First-principles data

| crystal | space group | system | functional | remark | result |
|---|---|---|---|---|---|
| VTiSe$_2$Te$_2$ | - | 2D sheet | DFT-HSE06 | - | net magnetization 0.26 μ_B/atom |
| Hg2ZnTe3 | Imm2 | +1% uniaxial strain along [010] | DFT-PBE | - | E$_{strain}$ 0.432 meV atom⁻¹; uniaxial stress (tension positive) 0.425 GPa |
| InTlAs$_2$ | P4/mmm | - | SCAN | - | theoretical bandgap energy 0.00 eV |
| Zn8S5Se3 | P3m1 | -1% uniaxial strain along [1-100] | DFT-PBEsol | - | V/N 20.3 A^3/atom |
| SnCsClBr$_2$ | P4/mmm | - | DFT-PBE | - | calculated density 3.786 g/cc; mean NN distance 3.116 angstrom; lattice parameter a 5.924 angstrom; length of lattice vector c 5.586 angstrom; avg. NN distance at the Sn site (6 neighbors) 2.906 angstrom |
| zinc-blende InN | - | - | DFT-PBEsol | - | Voigt–Reuss–Hill shear modulus 52.86 GPa; Young's modulus (Voigt–Reuss–Hill average) 140.4 GPa; elastic modulus C$_{11}$ 173.2 GPa; elastic modulus C$_{12}$ 117.3 GPa; elastic modulus C$_{44}$ 80.87 GPa; polycrystalline Poisson's ratio ν (Hill average) 0.328 |
| Al$_{10}$W$_3$NbTi$_2$ | P4mm | - | DFT (LDA) | - | lattice parameter a 3.820 angstrom; length of lattice vector c 16.39 angstrom; calculated density 7.012 g/cc; mean NN distance 2.702 angstrom; min. Ti–1NN distance 2.701 angstrom; distance from Ti to its farthest first-shell neighbor 2.788 angstrom |
| WCdCu$_2$O$_4$ | I4mm | pressurized to 4 GPa | BLYP | - | theoretical direct band gap 0.780 eV |
| ordered W$_{0.5}$Mo$_{0.5}$N | P-3m1 | (10-10) biaxial strain, ε = -1% | DFT-PBEsol | - | density of states within about 0.2 eV of the Fermi energy 0.421 states/eV per atom; average Fermi velocity 7.553 10⁵ m/s; E$_{strain}$ 4.934 meV atom⁻¹; average in-plane normal stress (+ tensile, − compressive) -7.830 GPa |
| NbAs | I4$_1$md | - | DFT-PBEsol | - | elastic modulus C$_{44}$ 85.89 GPa |
| CrCsP$_2$Se$_7$ | C2 | pressurized to 1 GPa | HSEsol | - | net magnetization 0.27 μ_B/atom |
| PbHgO$_3$ | R32 | (0001) biaxial strain, ε = -1% | DFT-r2SCAN | - | E$_{strain}$ 2.283 meV atom⁻¹; average in-plane normal stress (+ tensile, − compressive) -2.330 GPa |
| CrNiSTe | P3m1 | - | SevenNet-l3i5 (machine-learned potential) | doubtful: it relaxed to a cell whose proportions differ from the given one's by over 8% | ΔH$_f$ -0.21 eV per atom |
| BiAs | R3m | lattice parameters set to BiSb values | PET-OMat-S (machine-learned potential) | - | lowest zone-center optical phonon frequency (negative if imaginary) 110.3 1/cm |
| AlIn3N4 | Pm-3m | - | SevenNet-l3i5 (machine-learned potential) | - | Voigt–Reuss–Hill shear modulus 94.00 GPa; Young's modulus (Voigt–Reuss–Hill average) 241.5 GPa; elastic modulus C$_{11}$ 295.1 GPa; elastic modulus C$_{12}$ 133.0 GPa; elastic modulus C$_{44}$ 103.8 GPa |
| AlInSc$_2$N$_4$ | Pmmm | pressurized to 15 GPa | DFT-PBEsol | - | distance from Sc to its farthest first-shell neighbor 2.192 angstrom; change in cell volume -6.089 % |
| Cu2SiO4 | I41/amd | +1.6% biaxial strain in the (001) plane | DFT (LDA) | - | net magnetization 0.00 μ_B/atom |
| tetragonal Ni$_2$BaAs$_2$ | I4/mmm | uniaxial [001] strain of +3%, laterally clamped | DFT-PBEsol | - | density of states within about 0.2 eV of the Fermi energy 0.792 states/eV per atom; E$_{strain}$ 4.440 meV atom⁻¹; uniaxial stress (tension positive) 2.409 GPa |
| In6AlAs4Sb3 | Imm2 | - | PBE+D3(BJ) | - | V/N 30.6 A^3/atom |
| Ga$_2$InScO$_6$ | R3 | R3 configuration, 38% heteroatomic pairs | revPBE | doubtful: it includes the strain energy of another functional's geometry | ΔE relative to the R3 ordered structure (25% unlike pairs) 1.636 meV atom⁻¹ |
| In2PAs | P-4m2 | -2% uniaxial strain along [001] | DFT-PBEsol | - | average Poisson strain 0.744 % |
| Zn$_2$CdMgO$_4$ | Pm | - | DFT (LDA) | - | ΔH$_f$ -1.89 eV per atom |
| NbInBa$_4$O$_8$ | C2/m | pressurized to 12 GPa | MACE-MPA-0 (machine-learned potential) | - | V/N 15.7 A^3/atom |
| Na4TlVO4 | Pmmn | - | PBE+U | - | lattice parameter a 6.792 angstrom; unit-cell parameter b 8.923 angstrom; length of lattice vector c 5.568 angstrom |
| SnCdO$_2$ | P4/mmm | - | SCAN | - | density of states within about 0.2 eV of the Fermi energy 0.103 states/eV per atom |
| M'-YTaO4 | P2/c | +1% biaxial strain in the (100) plane | TPSS | doubtful: the k-points may have missed a band edge, or a crossing of bands | CBM effective mass 1.72 mₑ |
| Sn$_2$PbO$_3$ | P4/nmm | +1.5% axial strain in the [001] direction | DFT (LDA) | - | E$_{strain}$ 0.377 meV atom⁻¹; uniaxial stress (tension positive) 0.453 GPa |
| WZrS$_4$ | P2/m | pressurized to 0.5 GPa | rev-vdW-DF2 | - | lattice parameter a 5.774 angstrom; unit-cell parameter b 3.388 angstrom; length of lattice vector c 5.899 angstrom; calculated density 5.804 g/cc; mean NN distance 2.460 angstrom; min. Zr–1NN distance 2.538 angstrom |
| Fe7Co4Ni3 | P4/mmm | at 8 GPa | DFT-PBEsol | - | lattice parameter a 2.822 angstrom; length of lattice vector c 18.66 angstrom; calculated density 8.966 g/cc; mean NN distance 2.397 angstrom; min. Fe–1NN distance 2.392 angstrom; distance from Fe to its farthest first-shell neighbor 2.822 angstrom |
| ZnMg$_3$S$_2$Se$_2$ | I4/mmm | - | PET-MAD-S 1.6 (machine-learned potential) | - | V/N 18.7 A^3/atom |
| Pt$_2$NCl | P4$_2$ | - | SevenNet-l3i5 (machine-learned potential) | - | Voigt–Reuss–Hill shear modulus 12.71 GPa; Young's modulus (Voigt–Reuss–Hill average) 35.38 GPa; elastic modulus C$_{11}$ 84.53 GPa; elastic modulus C$_{12}$ 44.43 GPa; elastic modulus C$_{13}$ 33.76 GPa; elastic modulus C$_{33}$ 95.93 GPa |
| Zn$_4$Mn | Im-3m | +2% axial strain in the [001] direction | revTPSS | not the ground state | net magnetization 0.00 μ_B/atom |